Simulation summary

Compound & Symmetry & Case & Theory & Remark & Result \\
\hline
N2H4 on the fully Si–H terminated Si(111) surface & - & molecular adsorbate, areal density 0.87 nm⁻² & RPBE-D3//r2SCAN+rVV10 & not checked against measurements & energy of adsorption, negative when adsorption is favorable -0.20 eV \\
bare RuAl(110) & - & Cl atom (bonded to Al and 2 Ru of the surface; one of 2 alike) of reacted WCl6 (split into Cl4W (on Al and Ru) and 2 × Cl (on Al and Ru)), coverage 1.00 per nm² & PBEsol ΔSCF on r2SCAN+rVV10 geometries & not checked against measurements; other products may be lower & ΔE_B(Cl 2p3/2) relative to W-bonded Cl in WCl6 gas with the surface's pre-adsorption work function added -1.99 eV \\
(111) surface of SrF2 & - & ligand transfer F* + Al(CH3)3 → CH3* + AlF(CH3)2, which hands CH3 to a top Sr atom (originally bonded to 7 F), lateral cell area of 1.29 nm² & ωB97M-V//r2SCAN+rVV10 & not checked against measurements & adsorption energy E_ads prior to reaction, with negative values for exothermic adsorption -1.73 eV \\
amorphous In-Ga-Zn oxide (In:Ga:Zn = 5:1:6) & - & Zn atom (bonded to 4 O; 3.17 Å from the defect) at an O vacancy holding two H (charge +2; as one H on metal and a hydroxyl; the missing O was bonded to 2 In and 1 Ga; nearest metals Ga at 1.7 Å, In at 2.1 Å, Zn at 3.2 Å, In at 3.3 Å and Zn at 3.4 Å) & LAK on r2SCAN geometries & such values missed their lab check; a learned potential made the glass & ⁶⁷Zn quadrupole coupling constant (C_Q) 27.4 MHz \\
(0001)-oriented β-Si3N4 with 6.0 NH2 and 6.0 NH surface species per nm² & - & band of the antisymmetric Mo-Cl stretch of Cl bonded to Mo (mixed with the skeletal bend at Mo bonded to four Cl and N; one mode per cell) at the reacting site before the step N-MoCl4* + NH3 → N-MoCl3(NH2)* + HCl (earlier: MoCl5 binds at N-H and loses Cl as HCl; one surface proton had also moved), lateral cell size 1.5 nm² & GGA-PBEsol & such values missed their lab check in r2SCAN+rVV10; less sure, as it couples to atoms that were held & wave number (harmonic) 381 cm^-1 \\
Gd-doped polar orthorhombic ZrO2 (Pca2₁) with Gd on 12.5% of cation sites and charge-compensating vacancies on 3.12% of O sites & - & at zero stress, single quasirandom Zr28Gd4O62 supercell without domain walls, tensor axes: 1 long axis, 3 along P (P = 0 in fluorite) & r2SCAN meta-GGA & not checked against measurements; a more distorted form of the stress-free polar phase is lower & elastic constant C11 321 GPa; elastic constant C22 356 GPa; elastic constant C33 370 GPa; elastic constant C23 131 GPa; elastic constant C13 111 GPa; elastic constant C12 133 GPa \\
ZnEt2 adsorbed on a free monolayer of MoS2, with one top S in 16 missing & - & coverage 0.72 per nm², intact & r2SCAN+rVV10 & - & min. nonbonded d(Zn···S), Zn in adsorbate, S in surface 3.16 Å; largest-magnitude change in Zn-C bond length on adsorption (signed) 0.012 Å \\
aqueous [Ni(NH2OH)2(H2O)4]²⁺ & - & octahedral, triplet, ligand bound by 2 amine N, protonated at O on N ×2; ligand, in any protonation state: hydroxylamine & B3LYP-D4/C-PCM with no outer waters & - & harmonic frequency of the highest-energy normal mode 3825 cm^-1 \\
bare W(110) & - & methoxo(methyl)bis(methylcyclopentadienyl)hafnium adsorbed on a full inhibitor layer of trimethoxy(propyl)silane (bound by Si(nPr)(OMe)3 → SiC5H13O2* + CH2O* + ½ H2; 2.0 per nm²), 1.48 nm² cell & transition-state theory on rev-vdW-DF2//r2SCAN+rVV10 & not checked against measurements; with estimated vibrations & Arrhenius activation energy of molecular desorption at 250 °C 0.90 eV; log10 of the molecular desorption rate constant in s⁻¹ at 150 °C 8.0; log10 of the molecular desorption rate constant in s⁻¹ at 250 °C 10.1; log10 of the molecular desorption rate constant in s⁻¹ at 350 °C 11.5 \\
a Si dangling bond (backed by two Si and one O) near the interface of HfO2 on Si(001) & - & 0.4 Å into the Si from interface 1, the upper (001) face of Si against HfO2, total charge 0, reaction: Si• + HF → Si-F + H & r2SCAN+rVV10 & one path at one site in one model; the released atom ends up bonded, not free; an end point may not be fully relaxed; more than one step, with one saddle converged; the reactants have a lower arrangement; not checked against measurements & forward reaction barrier 0.23 eV \\
elementary step N2H4* → NH2NH* + H* on NH-covered Mo(110) with 7.1 preadsorbed NH per nm² & - & simulation cell of 1.12 nm² in the surface plane & harmonic transition-state theory on rev-vdW-DF2 & this method missed its lab check on clean surfaces' barriers; the layer has a lower arrangement that the search missed; the layer rearranges into a higher form than its reference, and a lower one may exist; the search may have missed a lower arrangement of the layer; any barrier to entering the layer is left out & base-10 logarithm of the reaction probability per incident gas molecule at 300 °C, if not blocked by the layer -0.1 \\
amorphous 1:3:2 indium-gallium-zinc oxide & - & O atom (bonded to 3 Ga; 2.63 Å from the defect) at interstitial H (charge -1; as a hydroxyl; nearest metals Zn at 2.4 Å, In at 2.7 Å, Ga at 2.7 Å, Zn at 2.7 Å and In at 2.8 Å) & r2SCAN meta-GGA & not checked against measurements; a learned potential made the glass; metals trap two of the electrons, and in HSE06 such forms are almost never as stable as charge +1; includes a lasting rearrangement of the glass; without the cell's charged background, about 0.2 eV higher per unit of positive charge; with the core hole its sign may differ & initial-state O 1s core-level shift (CLS) from the mean O binding energy in the defect-free film 0.34 eV; initial-state chemical shift of the O 1s XPS binding energy from the same atom's defect-free value -0.01 eV \\
the gas-phase dissociation WOCl4(NHMe2)⁺ (in loosely held pieces) → WOCl4 + HNMe2⁺ & - & - & ωB97M-V//ωB97X-D3(BJ) & not checked against measurements & fragmentation energy at 0 K 0.48 eV \\
ion-pair production in the gas phase (e + TiOF → TiO⁺ + F⁻ + e) & - & - & PBE0-D3(BJ)//ωB97X-D3(BJ) & not checked against measurements & 0 K thermochemical threshold energy 9.42 eV \\
aq. reaction yielding SiH3(NH2) + P(O)(OH)2(OSiH(NH2)2) from SiH(NH2)2(NHSiH3) + H3PO4 & - & 1 M in pure H2O, no dissociation, no explicit solvent waters & LC-ωPBE-D3(BJ)/SMD//B3LYP-D4 & checked against only a few measurements & Gibbs free energy change for the reaction at 25 °C -62.2 kJ mol⁻¹ \\
dimolybdenum nitride & I41/amd & vacancy-mediated Ru diffusion, substitutional on the Mo site, paired with V_Mo & PBEsol on r2SCAN geometries & not checked against measurements; the host's order may not be its lowest; the perfect host can distort, which makes this less sure; may not be converged with the cell's size; the host rearranges differently round the pair and the lone vacancy & vacancy–solute binding energy, positive for attraction 0.12 eV \\
a-Ta2O5 with a surface OH coverage of 4.7 per nm² & - & reaction O-[C4H12NSi]* + MoO2Cl2 → O-MoOCl2(O[C4H12NSi])* at a full inhibitor layer of bis(dimethylamino)dimethylsilane (bound by SiMe2(NMe2)2 + H* → SiC4H12N* + C2H7N; 3.1 per nm²), lateral cell area 1.27 nm², under 10 Pa of gas & transition-state theory on optB88-vdW//r2SCAN+rVV10 & not checked against measurements; one patch of a glass that a learned potential made; the product can fall back, so it assumes a further step that takes 1 s; the slab has a lower form; with estimated vibrations & lg(r_net / s⁻¹) per site, competing pathways excluded, T = 250 °C -14.0; lg(r_net / s⁻¹) per site, competing pathways excluded, T = 400 °C -13.3; lg(r_net / s⁻¹) per site, competing pathways excluded, T = 550 °C -13.5 \\
polar orthorhombic (Pca21) Hf0.5Zr0.5O2 & - & (011) film at +2% biaxial strain, one quasi-random Hf16Zr16O64 cell & r2SCAN meta-GGA & not checked against measurements & lattice parameter a 5.372 Å; unit-cell dimension along the b axis 5.058 Å; c-axis lattice constant 5.099 Å \\
O at an interstitial site in low-density amorphous InGaZnO4, ρ = 5.24 g cm⁻³ & - & at a site where it rests at charge 0 as a peroxide ion, with O bonded to Ga at 1.86 Å, In at 2.18 Å, and O bonded to Zn at 2.02 Å, In at 2.18 Å, Fermi level at the conduction band minimum, against ½O2 & r2SCAN meta-GGA & a learned potential made the glass; not checked against measurements, and a related check on crystals missed; one site in one model & energy required to form the defect in charge state 0 0.68 eV; energy required to form the defect in charge state -2 -0.78 eV \\
m-phase HfO2(010) film between TiN(001) contacts & - & O atom (bonded to 3 Hf at 2.08 to 2.23 Å; 2.3 Å from the defect's centre; 3.6 Å into the monoclinic HfO2(010) from the electrode's outer plane) at H on O's site (1.8 Å into the monoclinic HfO2(010) from the electrode's outer plane) in a stack & r2SCAN meta-GGA & one small model of the interface; the stack has a lower, rebuilt form & Bader partial charge q of oxygen (ground state) -1.34 e; screening charge (electrons gained) on the core-hole atom in bands within roughly 1 eV of E_F 0.00 \\
amorphous 4:2:3 indium-gallium-zinc oxide & - & O atom (bonded to 3 In and 1 Zn; 3.03 Å from the defect) at an O vacancy holding one H (charge +1; as H on metal; the missing O was bonded to 3 In and 1 Zn; nearest metals In at 1.9 Å, Zn at 2.0 Å, In at 2.5 Å, In at 3.1 Å and Zn at 3.5 Å) & r2SCAN meta-GGA & such values missed their lab check; a learned potential made the glass & C_Q(¹⁷O) -3.51 MHz; asymmetry parameter of the nuclear quadrupole interaction 0.71 \\
a-TiO2 with a surface OH coverage of 4.1 per nm² & - & reaction O-[C3H9Si]* + Ti(NMe2)4 → O-Ti(NMe2)3* + [C3H9Si]NMe2 (Ti(NMe2)4 = tetrakis(dimethylamido)titanium) at a full inhibitor layer of (dimethylamino)trimethylsilane (bound by SiMe3(NMe2) + H* → SiC3H9* + C2H7N; 3.4 per nm²), less one molecule per cell,, lateral cell area 1.46 nm², under 10 Pa of gas & transition-state theory on optB88-vdW//r2SCAN+rVV10 & not checked against measurements; one patch of a glass that a learned potential made; with estimated vibrations & log10 of the rate constant from the adsorbed state in s⁻¹ at 250 °C -10.9 \\
gas-phase dissociation InH2(SMe) → InH(SMe) + H & - & - & PBE0-D3(BJ)//ωB97X-D3(BJ) & not checked against measurements & BDE at 0 K 2.85 eV \\
La_Hf–V_O pair at the 180° domain wall lying in the (010) plane of the polar o-phase (Pca2₁) of HfO2 & - & sign change of the tetragonal order parameter at a locally Pbca wall, polar sheets in register, charge +1 defect at (x, y, z) = (0, 0, 0) and (-0.25, -0.25, 0.25) of the nonpolar parent cell, 3-fold O site, one such defect every 53 Å² of wall, O crosses the metal plane during wall migration & r2SCAN on r2SCAN+rVV10 geometries & not checked against measurements & total barrier to moving the same area of domain wall with no defect present 0.856 eV \\